| Compound | Space group | System | Theory | Remark | Result |
|---|---|---|---|---|---|
| substitutional N at the O site in a-InGaZnO with In:Ga:Zn = 3:1:1 | - | oxygen position formerly bound to one gallium (1.83 Å) and two indium atoms (2.07, 2.20 Å) | HSE | a learned potential made the glass; not checked against measurements, and a related check on crystals missed; one site in one model | charge-state transition level (+1/−1) referenced to the VBM 1.79 eV |
| SiMe3(NHSiMe3) adsorbed on bare Ru(0001) | - | associative (non-dissociative) adsorption at 0.99 nm⁻² | r²SCAN+rVV10 | at best metastable, as a reacted form is lower in r2SCAN+rVV10 | total Bader charge summed over the adsorbate atoms, net of nuclear charge 0.00 e; Φ(with adsorbate) − Φ(without adsorbate) -1.11 eV |
| hexagonal Ti5Si3 | P6_3/mcm, no. 193 | at stoichiometry | r²SCAN + transition-state theory with r²SCAN vibrations | this method missed its lab check on diffusion in compounds; uses lower magnetic states in which it wasn't relaxed; a lower path may exist | Arrhenius activation energy of the c-axis mass-transport diffusion coefficient of complete formula units (not a tracer coefficient) at 300 °C 4.13 eV; log10 D_c of whole formula units (D_c in cm²/s, net transport along c, not tracer) at 100 °C -54.8; log10 D_c of whole formula units (D_c in cm²/s, net transport along c, not tracer) at 300 °C -35.3; log10 D_c of whole formula units (D_c in cm²/s, net transport along c, not tracer) at 400 °C -29.9; frequency factor D_0 for net mass transport of complete formula units along [001], not tracer diffusion 10 cm²/s; diffusional activation volume, net transport of stoichiometric formula units rather than tracer, c direction 0.27 atomic volumes |
| InGaZnO4 (amorphous, low density, 4.75 g/cm³) | - | O atom (of those within 4 Å) whose 1s level changes most at an O vacancy (charge 0) | LAK with a full core hole on r²SCAN geometries | such values missed their lab check; a learned potential made the glass; some sites aren't minima in HSE06; some sites include a lasting rearrangement of the glass | mean O K-edge centroid energy for 15 sites (528–548 eV window, 1 eV broadening, calibrated against the experimental ZnO peak) 538.36 eV; spectral centre of mass of the O K-edge absorption (528 to 548 eV, 1 eV smearing, calibrated using the measured peak of ZnO, minimum among 15 sites) 538.01 eV; maximum over 15 sites of the intensity-weighted mean energy of the O K-edge absorption in the 528–548 eV range, with 1 eV broadening and calibration to the measured ZnO peak 538.95 eV; 1σ(E_centroid) for O K-edge XAS over 15 sites 0.22 eV; O K-edge XAS centroid (528–548 eV, 1 eV broadening, calibrated to the measured ZnO peak), averaged over the 3 sites bonded to 2 In and 1 Ga 538.39 eV; intensity-weighted mean energy of O K-edge absorption in the 528–548 eV range, averaged over the 4 sites where the absorber bonds to 1 In, 1 Ga and 1 Zn, with spectra broadened by 1 eV and calibrated to the measured peak of ZnO 538.42 eV |
| amorphous Ta2O5 surface with an OH density of 4.7 nm⁻² | - | reaction O-H* + Ru(EtCp)2 → O-Ru(EtCp)* + EtCpH (Ru(EtCp)2 = bis(ethylcyclopentadienyl)ruthenium) at a full inhibitor layer of (dimethylamino)trimethylsilane (bound by SiMe3(NMe2) + H* → SiC3H9* + C2H7N; 3.9 per nm²), less one molecule per cell,, supercell area of 1.27 nm² | optB88-vdW//r²SCAN+rVV10 | not checked against measurements; crowded by its periodic images; one patch of a glass that a learned potential made; the slab has a lower form | E_a from the adsorbed state 2.48 eV |
| H-covered Si(111) with one adatom bound to each topmost Si | - | etch step (*Si)GeI3 → *SiI + GeI2(g) (GeI2 leaving), in-plane cell area of 1.15 nm² | RPBE//r²SCAN+rVV10 | r2SCAN+rVV10 missed its lab check on desorption | ΔE for the reaction giving separated products -0.26 eV |
| O3 adsorbate on TiN(111) capped with a saturated NH layer in place of the next N layer | - | associative (non-dissociative) adsorption at 1.08 nm⁻² | r²SCAN+rVV10 | not checked against measurements; an idealized termination; at best metastable, as a reacted form is lower in r2SCAN+rVV10; a bond of the surface opens | adsorption energy, defined as E(adsorbate/surface) − E(surface) − E(free adsorbate) -3.21 eV |
| the gas-phase reaction TiF4 + NH3 → TiF3(NH2) + HF | - | - | PBE0-D3(BJ) | not checked against measurements; the saddle lies below the separated products; the barrier from the reactants' complex may be much higher | ΔH^‡ at 298 K for one step, referenced to isolated reactants 70.6 kJ mol⁻¹; entropy of the transition state relative to the separated reactants at 298 K and 1 bar, single step -132 J/(mol K) |